Computed values

According to r2SCAN, interstitial N at the Σ5 (310)[001] symmetric tilt grain boundary in θ-CuAl2 (2.2 solute atoms per nm²) (remark: may include another fault beside the boundary) has a shortest N-Al contact of 1.87 angstrom and an increase in normal expansion over the pure, solute-free grain boundary of 0.11 angstrom.